First-principles data

Crystal; Space group; System; Functional; Remark; Result
monoclinic ZrO2; P21/c; interstitial Ar; DD-RSH-CAM; "the carriers may be the host's own; a lower state may be missing; a charge may not be stable; the guest may have taken a host atom's site; this method missed its lab check"; "transition level above valence band (+4/+2) 0.70 eV; transition level below conduction band (+4/+2) 5.59 eV"
rutile GeO2; -; (V_{O} + N_{O}) complex, minimum-energy configuration at every charge state; r²SCAN; "its two charges lie on unlike sites or axes; not checked against measurements"; "transition level above valence band (+1/-1) 2.16 eV; pressure coefficient of the transition level's height above the valence band (+1/-1) 3 meV/GPa; pressure coefficient of the transition level's depth below the conduction band (+1/-1) 48 meV/GPa"
Sb on Ge's site in free-standing monolayer GeSe (puckered); -; -; r2SCAN+rVV10 with spin–orbit coupling; such values missed their lab check; "transition level above valence band (+1/-1) 0.87 eV; transition level below conduction band (+1/-1) 0.70 eV; transition level relative to the vacuum level (+1/-1) -4.10 eV"
2H-WS2; P6_3/mmc; Rh_{W}; DD-RSH-CAM; "less sure for a partly filled d or f shell; a charge may not be stable; a lower state may be missing"; "transition level above valence band (-1/-2) 1.52 eV; transition level below conduction band (-1/-2) 0.10 eV"
free-standing Janus MoSSe ML (2H) containing N at one Se site; -; -; r2SCAN+rVV10; such values missed their lab check; "transition level above valence band (+1/0) -0.09 eV; transition level below conduction band (+1/0) 1.76 eV; transition level relative to the vacuum level (+1/0) -5.97 eV; transition level above valence band (0/-1) 0.84 eV; transition level below conduction band (0/-1) 0.83 eV; transition level relative to the vacuum level (0/-1) -5.04 eV"
cubic Mg1 O1; Fm-3m; Ga_{Mg}; DD-RSH-CAM; "a lower state may be missing; the host's gap may be too wide; this method missed its lab check"; "transition level above valence band (+1/-1) 7.27 eV; transition level below conduction band (+1/-1) 1.25 eV"
N occupying the oxygen site in amorphous 4:2:3 In-Ga-Zn oxide; -; O site, originally CN = 4 with r(Ga–O) = 1.89, 1.92 Å and r(In–O) = 2.29, 2.30 Å; r²SCAN; "a learned potential made the glass; not checked against measurements, and a related check on crystals missed; one site in one model"; transition level above valence band (+1/-1) 0.63 eV
cubic BP; -; Y_{B}; r2SCAN with HSE06 band edges; less sure for a partly filled d or f shell; "transition level above valence band (+1/0) 0.95 eV; transition level below conduction band (+1/0) 1.01 eV"